{"compound": "Y2Cu3GaGe4", "space_group": "P-4m2, No. 115", "system": "V(Ge)^{×} (site 2 of 3), 30-atom cell, μi = μi(pure element)", "method": "HSE06 hybrid DFT", "remark": "doubtful: it includes the strain energy of another functional's geometry", "formation energy [eV]": 0.65}
{"compound": "Cd2HgZnSe4", "space_group": "Amm2, No. 38", "system": "V(Se)^{×} (next to 2 Cd and 2 Zn), 32-atom cell, μi = μi(pure element)", "method": "r2SCAN meta-GGA", "formation energy [eV]": 3.11}
{"compound": "Ca3Mg2Al7(100) surface", "space_group": "C2/m, No. 12", "system": "9.2-Å-thick slab", "method": "DFT-LDA", "work function [eV]": 3.50}
{"compound": "alpha-CuI2O6", "system": "S(O) (site 3 of 6), 1 out of 24", "method": "PBEsol+D3(BJ)+U", "net spin moment of the cell [μB]": 3.999, "largest spin moment on one atom [μB]": 0.691}
{"compound": "ordered Ta1.75Nb0.25N", "space_group": "P3m1, No. 156", "system": "Ta(i)^{×}, 48-atom cell, μi = μi(pure element)", "method": "HSE06 hybrid DFT", "remark": "doubtful: it includes the strain energy of another functional's geometry", "formation energy [eV]": 9.35}
{"compound": "InAlPSb", "space_group": "P3m1, No. 156", "system": "Al(Sb)^{×}, supercell size: 36 atoms", "method": "HSE06 hybrid DFT", "density of states within about 0.4 eV of the Fermi level [states/eV per atom]": 0.101}
{"compound": "Ca2IrZn6", "space_group": "P-3m1, No. 164", "method": "DFT (PBEsol)", "formation energy [eV/atom]": -0.29}
{"compound": "AuAg4", "space_group": "I4/m", "method": "DFT (PBEsol)", "elastic constant C33 [GPa]": 153.5, "elastic constant C44 [GPa]": 51.16, "Poisson's ratio (Hill average)": 0.378, "longitudinal speed of sound in a polycrystal [km/s]": 3.738, "transverse speed of sound in a polycrystal [km/s]": 1.656, "elastic Debye temperature [K]": 217.7}
{"compound": "Hg2Zn2S2TeSe", "space_group": "Cm, No. 8", "method": "CAM-B3LYP", "remark": "doubtful: it includes the strain energy of another functional's geometry", "energy of mixing from HgZnSSe and HgZnSTe in the Cm structure [meV/atom]": 7.191}
{"compound": "BaSr8Ca4", "system": "(100) film, thickness t ≈ 7 Å (ordered-cell indices)", "method": "r2SCAN meta-GGA", "work function [eV]": 2.62}
{"compound": "CoNi4Cu3", "space_group": "P3m1, No. 156", "method": "EAM (force field)", "bulk modulus [GPa]": 141}
{"compound": "Hf2TiV2N5", "space_group": "R3m", "method": "DFT (PBEsol)", "lattice constant a [Å]": 3.059, "lattice constant c [Å]": 36.44}
{"compound": "Y3BiO6", "space_group": "R-3", "system": "Ge substituting for Bi (site 2 of 2), 1 in 4", "method": "PBE0-1/3", "remark": "doubtful", "calculated widest gap near the Fermi level [eV]": 2.509}
{"compound": "SrH2S2", "space_group": "P-3m1, No. 164", "system": "sheet, 1-layer", "method": "HSE06+D3", "ionization energy [eV]": 6.02}
{"compound": "Bi2SbTe4", "space_group": "Imma, No. 74", "method": "MACE-MPA-0 (machine-learned potential)", "transverse speed of sound in a polycrystal [km/s]": 1.565, "elastic Debye temperature [K]": 157.3}
{"compound": "CdSn2Te3", "space_group": "I4/mmm, No. 139", "method": "DFT-LDA", "density of states within about 0.4 eV of the Fermi level [states/eV per atom]": 0.243}
{"compound": "Pt7Al", "space_group": "Fm-3m, No. 225", "system": "Hg(Al), 1 out of 4", "method": "BEEF-vdW", "density of states within about 0.4 eV of the Fermi level [states/eV per atom]": 1.062}
{"compound": "CdHg4SeS3Te", "space_group": "C222", "method": "PET-OMat-S (machine-learned potential)", "volume [Å³/atom]": 29.4}
{"compound": "ordered ZrTe0.5Se0.5", "space_group": "Pmc2_1, No. 26", "method": "WC", "density of states within about 0.4 eV of the Fermi level [states/eV per atom]": 0.439}
{"compound": "ordered Ag3In0.5Al0.5", "space_group": "P4/mmm, No. 123", "system": "V(Ag)^{×} (next to 8 Ag and 4 Al), 32-atom cell, μi = μi(pure element)", "method": "PET-OMat-S (machine-learned potential)", "formation energy [eV]": 0.59}
{"compound": "Ba2MgH6", "space_group": "Fm-3m", "system": "Sb substituting for Mg, 1 in 8", "method": "HSE06 hybrid DFT", "calculated widest gap near the Fermi level [eV]": 1.532, "calculated gap between filled and empty levels [eV]": 0.753, "net spin moment of the cell [μB]": 1, "largest spin moment on one atom [μB]": 0.072}
{"compound": "MgCd3SeTe3", "space_group": "Pm, No. 6", "method": "HSE06 hybrid DFT", "hole mass (harmonic mean over directions) [m_e]": 0.282, "energy of mixing from Cd4SeTe3 and Mg4SeTe3 in the Amm2 structure [meV/atom]": 0.928}
{"compound": "L12 CrPt3", "space_group": "Pm-3m, No. 221", "system": "Re(Cr), 1 out of 8", "method": "OFR2", "density of states within about 0.4 eV of the Fermi level [states/eV per atom]": 1.054, "spin polarisation near the Fermi level [%]": 50.95, "net spin moment of the cell [μB]": 21.66, "largest spin moment on one atom [μB]": 3.126}
{"compound": "K2NiF4-type Sr2VO4", "system": "Cd(Sr), 1 out of 10", "method": "r²SCAN-L", "density of states within about 0.4 eV of the Fermi level [states/eV per atom]": 0.274, "spin polarisation near the Fermi level [%]": 86.31, "net spin moment of the cell [μB]": 4.716, "largest spin moment on one atom [μB]": 0.938}
{"compound": "Hf3Ti4N7", "space_group": "R3m, No. 160", "system": "O(N) (site 1 of 7), 14.3% O substitution", "method": "DFT (PBEsol)", "density of states within about 0.4 eV of the Fermi level [states/eV per atom]": 0.401}
{"compound": "Y5RhPd4(110) surface", "space_group": "P4/mmm, No. 123", "system": "4.9-Å-thick slab", "method": "DFT (PBEsol)", "surface energy [J/m2]": 1.09}
{"compound": "HgAlBSnO6", "space_group": "R3, No. 146", "method": "TPSS", "remark": "doubtful: it includes the strain energy of another functional's geometry", "energy of mixing from HgB2SnO6 and HgAl2SnO6 in the R-3 structure [meV/atom]": 159.4}
{"compound": "ZrSe2", "space_group": "P63/mmc", "system": "P substituting for Se (site 2 of 2), 1 in 24", "method": "HSE06+D3(BJ)", "calculated widest gap near the Fermi level [eV]": 0.733, "calculated gap between filled and empty levels [eV]": 0.000, "experimental value": "undoped ZrSe2 (C6 (CdI2 type), P-3m1): optical gap = 1.2 eV (298 K)"}
{"compound": "TaCoTe5", "space_group": "Cmcm, No. 63", "system": "sheet, 2-layer", "method": "r²SCAN+rVV10", "cleavage energy [J/m2]": 0.45}
{"compound": "orthorhombic CaVO3", "system": "Sc(Ca), 1 out of 8", "method": "HSE06 hybrid DFT", "remark": "doubtful: the cells may be in different spin or electronic states, so their differences needn't come from the stated change", "net spin moment of the cell [μB]": 9}
{"compound": "IrBiSe", "space_group": "P213", "system": "Pb substituting for Bi, 1 in 8", "method": "r2SCAN meta-GGA", "remark": "doubtful", "substitution energy [eV]": 0.61}
{"compound": "Mo4S4Se3Te", "space_group": "Cm, No. 8", "system": "V(Se)^{×} (site 1 of 3), supercell size: 24 atoms", "method": "PBEsol0", "remark": "doubtful: the run may have ended in a false, metastable or unconverged electronic or spin state", "calculated gap between filled and empty levels [eV]": 0.000, "net spin moment of the cell [μB]": 0.500, "largest spin moment on one atom [μB]": 0.366}